First-principles data

## WTiS$_2$Se$_2$ in P3m1
rev-vdW-DF2 results
computed band gap: 0.00 eV

## ordered Hf$_{0.5}$Zr$_{0.5}$O$_2$ in P-4m2, [001] axis strained uniaxially by +1.6%
SevenNet-l3i5 (machine-learned potential) results
volume: 11.7 Å³ per atom

## InB$_3$N$_3$Sb in Pmm2
r²SCAN+D3(BJ) results
remark: doubtful: it includes the strain energy of another functional's geometry
energy of formation: -0.21 eV per atom

## NbAs in I4$_1$md, [001] axis strained uniaxially by +3.6%
SevenNet-l3i5 (machine-learned potential) results
energy relative to the unstrained cell: 7.755 meV/atom
uniaxial stress, positive in tension: 3.791 GPa